- MgCdSn<sub>2</sub>As<sub>4</sub> (space group I-4, No. 82), point defect Li<sub>Cd</sub>, in the growth that favours it most: r2SCAN+rVV10 with HSE06 band edges formation energy with Fermi level in mid gap 0.55 eV
- SrMnO(BO<sub>3</sub>) (space group Pnma, No. 62), (100) facet, outermost layer O, subsurface B, from the bulk band edges: HSE06 ionization energy 6.53 eV
- ordered Sb<sub>2</sub>Se<sub>1.5</sub>S<sub>1.5</sub> (space group Pmc2<sub>1</sub>, No. 26), point defect V<sub>S</sub>, site 2b at 0.5 0.45 0.27, in the growth that favours it most: r2SCAN+rVV10 with HSE06 band edges (remark: further charges may be stable) formation energy with Fermi level in mid gap 0.58 eV
- MgZn3S4 (space group P-43m), Zn on S's site: r2SCAN with HSE06 band edges transition level above valence band (+2/+1) 1.89 eV, transition level below conduction band (+2/+1) 1.68 eV, transition level above valence band (+1/0) 2.07 eV, transition level below conduction band (+1/0) 1.50 eV, transition level above valence band (0/-1) 3.07 eV, transition level below conduction band (0/-1) 0.50 eV